{"compound": "homogeneous gas reaction in which ScBr₃ and In(CH₃)₃ swap ligands to yield Sc(CH₃)Br₂ and In(CH₃)₂Br", "method": "collision-limit rate theory on PW6B95-D3(BJ)//ωB97X-D3(BJ)", "remark": "not checked against measurements; no saddle was found, and the real rate may be far lower; the pair may be trapped as a complex", "log10 of an upper bound on the rate constant in cm³ molecule⁻¹ s⁻¹ (100 °C, high-pressure limit)": -14.1, "log10 of an upper bound on the rate constant in cm³ molecule⁻¹ s⁻¹ (200 °C, high-pressure limit)": -12.9, "log10 of an upper bound on the rate constant in cm³ molecule⁻¹ s⁻¹ (300 °C, high-pressure limit)": -12.2, "log10 of an upper bound on the rate constant in cm³ molecule⁻¹ s⁻¹ (400 °C, high-pressure limit)": -11.6}
{"compound": "gas-phase reaction of RhH(CO)₃ with GeH₄ giving the oxidative-addition product RhH₂(GeH₃)(CO)₃", "method": "collision-limit rate theory on PBE0-D3(BJ)//ωB97X-D3(BJ)", "remark": "the same calculation in ωB97M-V missed its lab check on rates; no saddle was found, and the real rate may be far lower; may be far slower at low pressure", "log10 of an upper bound on the rate constant in cm³ molecule⁻¹ s⁻¹ (100 °C, high-pressure limit)": -9.5, "log10 of an upper bound on the rate constant in cm³ molecule⁻¹ s⁻¹ (200 °C, high-pressure limit)": -9.5, "log10 of an upper bound on the rate constant in cm³ molecule⁻¹ s⁻¹ (300 °C, high-pressure limit)": -9.5, "log10 of an upper bound on the rate constant in cm³ molecule⁻¹ s⁻¹ (400 °C, high-pressure limit)": -9.5}
{"compound": "gas-phase reaction Sc(NH₂)Cl₂ + NH₃ → Sc(NH₂)₂Cl + HCl", "method": "collision-limit rate theory on PBE0-D3(BJ)//ωB97X-D3(BJ)", "remark": "the same calculation in ωB97M-V missed its lab check on rates; no saddle was found, and the real rate may be far lower; the pair may be trapped as a complex", "log10 of an upper bound on the rate constant in cm³ molecule⁻¹ s⁻¹ (100 °C, high-pressure limit)": -24.6, "log10 of an upper bound on the rate constant in cm³ molecule⁻¹ s⁻¹ (200 °C, high-pressure limit)": -21.3, "log10 of an upper bound on the rate constant in cm³ molecule⁻¹ s⁻¹ (300 °C, high-pressure limit)": -19.1, "log10 of an upper bound on the rate constant in cm³ molecule⁻¹ s⁻¹ (400 °C, high-pressure limit)": -17.5}
{"compound": "the gas-phase ligand exchange ScH2Cl + BH3 → ScH3 + BH2Cl", "method": "collision-limit rate theory on ωB97M-V//ωB97X-D3(BJ)", "remark": "not checked against measurements; no saddle was found, and the real rate may be far lower; the pair may be trapped as a complex", "log10 of an upper bound on the rate constant in cm³ molecule⁻¹ s⁻¹ (100 °C, high-pressure limit)": -27.5, "log10 of an upper bound on the rate constant in cm³ molecule⁻¹ s⁻¹ (200 °C, high-pressure limit)": -23.6, "log10 of an upper bound on the rate constant in cm³ molecule⁻¹ s⁻¹ (300 °C, high-pressure limit)": -21.1, "log10 of an upper bound on the rate constant in cm³ molecule⁻¹ s⁻¹ (400 °C, high-pressure limit)": -19.3}
{"compound": "homogeneous gas reaction in which AlH(CH₃)Cl and BH₃ swap ligands to yield AlH₂Cl and BH₂CH₃", "method": "collision-limit rate theory on r2SCAN-D4//ωB97X-D3(BJ)", "remark": "not checked against measurements; no saddle was found, and the real rate may be far lower; the pair may be trapped as a complex", "log10 of an upper bound on the rate constant in cm³ molecule⁻¹ s⁻¹ (100 °C, high-pressure limit)": -9.2, "log10 of an upper bound on the rate constant in cm³ molecule⁻¹ s⁻¹ (200 °C, high-pressure limit)": -9.2, "log10 of an upper bound on the rate constant in cm³ molecule⁻¹ s⁻¹ (300 °C, high-pressure limit)": -9.1, "log10 of an upper bound on the rate constant in cm³ molecule⁻¹ s⁻¹ (400 °C, high-pressure limit)": -9.1}
{"compound": "the gas-phase ligand exchange YCp3 + Al(CH3)3 → Y(CH3)Cp2 + Al(CH3)2Cp", "method": "collision-limit rate theory on PW6B95-D3(BJ)//ωB97X-D3(BJ)", "remark": "not checked against measurements; no saddle was found, and the real rate may be far lower", "log10 of an upper bound on the rate constant in cm³ molecule⁻¹ s⁻¹ (100 °C, high-pressure limit)": -24.0, "log10 of an upper bound on the rate constant in cm³ molecule⁻¹ s⁻¹ (200 °C, high-pressure limit)": -20.3, "log10 of an upper bound on the rate constant in cm³ molecule⁻¹ s⁻¹ (300 °C, high-pressure limit)": -18.0, "log10 of an upper bound on the rate constant in cm³ molecule⁻¹ s⁻¹ (400 °C, high-pressure limit)": -16.3}